formula & space group & case & theory & remark & result \\
\hline
monoclinic Mn$_4$NiBi$_3$ & P2/m & - & r²SCAN & - & E$_f$ 0.04 eV per atom \\
orthorhombic CaPd$_9$Hg$_2$ & Fmmm & - & r²SCAN & - & volume 16.4 Å³/atom \\
hexagonal Ta$_2$MnAl$_3$ & P6$_3$/mmc & - & r²SCAN & - & bulk modulus B$_0$ 161 GPa \\
monoclinic LiCuAl$_2$S$_4$ & P2$_1$ & - & r²SCAN & - & E$_f$ -1.22 eV per atom \\
orthorhombic TiCuSi & Pnma & - & r²SCAN & - & volumetric mass density 5.68 g/cm^3; E$_{hull}$ (compound itself excluded from the hull) -41 meV per atom; crystal binding energy relative to isolated atoms 4.98 eV per atom; Fermi-level density of states 0.56 per eV per atom \\
orthorhombic sodium disilicate & Pbcm & (100) surface plane & HSE06, as a correction to r2SCAN & - & E$_{vac}$ − E$_{VBM}$ (HSE06) 6.72 eV; HSE06 electron affinity 0.50 eV \\
orthorhombic Ca$_6$AlSi$_2$ & Pnma & - & r²SCAN & - & volume 28.5 Å³/atom \\
monoclinic Zn$_4$Be$_3$H$_4$Te$_5$ & C2 & - & r2SCAN+rVV10 & - & bulk modulus B$_0$ 45 GPa \\
tetragonal Hf$_2$O$_3$S & P4/nmm & - & HSE & - & calculated minimum vertical gap between the valence and conduction bands 3.09 eV \\
CaBiZnO2(AsO4) & P21/c & - & r²SCAN & - & total magnetic moment per atom 0.00 μ_B/atom \\
trigonal MgPdTeO$_6$ & P-31c & - & DD-RSH-CAM with spin-orbit coupling & - & calculated band gap 4.77 eV \\
rhombohedral Sr$_2$PBr & R-3m & - & r2SCAN+rVV10 & - & bulk modulus B$_0$ 35 GPa \\
cubic K$_3$LuF$_6$ & Ia-3 & - & r2SCAN+rVV10 & - & volumetric mass density 3.52 g/cm^3; E$_{hull}$ (compound itself excluded from the hull) 56 meV per atom; crystal binding energy relative to isolated atoms 4.83 eV per atom \\
tetragonal Sc$_2$ZrRu$_2$CuAg & I4mm & - & r²SCAN & - & volume 16.8 Å³/atom \\
tetragonal MgMn$_4$N$_5$ & I4/m & - & r²SCAN & - & largest site-resolved magnetic moment 3.17 μ_B; magnetization 0.00 T; modulus of the electron spin polarization P(E$_F$) 0.00 %; FM stabilisation energy against the most favourable competing order -92 meV per magnetic atom \\
monoclinic strontium magnesium tantalate & P2$_1$/c & - & r²SCAN & - & total magnetic moment per atom 0.00 μ_B/atom \\
hexagonal Ni$_2$Nb$_9$S$_6$ & P-62m & - & r2SCAN+rVV10 & - & volumetric mass density 6.23 g/cm^3; E$_{hull}$ (compound itself excluded from the hull) -11 meV per atom; crystal binding energy relative to isolated atoms 6.15 eV per atom; Fermi-level density of states 0.38 per eV per atom \\
orthorhombic CsLa$_3$SnTe$_3$ & Pmmn & (010) surface plane & r2SCAN+rVV10 & - & surface formation energy 0.43 J/m^2 \\
rhombohedral MgZn$_3$O$_4$ & R3m & - & HSE & - & volume 11.9 Å³/atom \\
monoclinic GaAs$_3$O$_9$ & C2/c & - & r2SCAN+U & - & volume 13.7 Å³/atom \\
orthorhombic ZnAl$_6$GeP$_8$ & Pmn2$_1$ & - & r²SCAN & - & total magnetic moment per atom 0.00 μ_B/atom \\
tetragonal Sm$_2$ErAu$_3$Sb$_4$ & I-42d & - & r²SCAN & - & volume 24.6 Å³/atom \\
tetragonal Ir$_3$Si & P4/mbm & (201) surface plane & r²SCAN & on (201), next to Ir & activation barrier E$_a$ for dissociative adsorption of H$_2$O(g) calculated with the r2SCAN functional 0.18 eV; DFT-r2SCAN reaction barrier for H$_2$O dissociation from the adsorbed molecular precursor 0.83 eV; r2SCAN transition-state energy for H$_2$O dissociation 0.18 eV; r2SCAN dissociative adsorption energy of H$_2$O (adjacent fragments) -0.52 eV \\
CuV4S8 & F-43m & - & r²SCAN & - & largest site-resolved magnetic moment 1.29 μ_B; magnetization 0.27 T; modulus of the electron spin polarization P(E$_F$) 81 %; FM stabilisation energy against the most favourable competing order 5 meV per magnetic atom \\
tetragonal BiScO$_4$ & I4$_1$md & - & r²SCAN & - & volumetric mass density 6.79 g/cm^3; E$_{hull}$ (compound itself excluded from the hull) 40 meV per atom; crystal binding energy relative to isolated atoms 5.06 eV per atom \\
tetragonal PbLa$_2$S$_4$ & I-42d & - & HSE & - & calculated minimum vertical gap between the valence and conduction bands 3.07 eV; calculated E$_g$ (with SOC) 2.54 eV \\
tetragonal MgCdTe$_2$ & P-4m2 & - & r²SCAN & - & volume 34.5 Å³/atom \\
tetragonal C12A7 & I-4 & (100) surface plane & r²SCAN & - & surface formation energy 1.17 J/m^2 \\
orthorhombic Sc$_2$NiGe$_6$ & Cmce & - & r²SCAN & - & volume 17.4 Å³/atom \\
rhombohedral Ca$_6$Ir & R-3 & - & r²SCAN & - & volumetric mass density 2.67 g/cm^3; E$_{hull}$ (compound itself excluded from the hull) 19 meV per atom; crystal binding energy relative to isolated atoms 2.99 eV per atom; Fermi-level density of states 0.68 per eV per atom \\
monoclinic Ti$_3$Al$_7$ & C2/m & (100) surface plane & GGA-PBEsol & - & surface formation energy 1.59 J/m^2 \\
orthorhombic SrHfN$_2$ & Pna2$_1$ & - & DD-RSH-CAM with spin-orbit coupling & - & calculated band gap 3.60 eV \\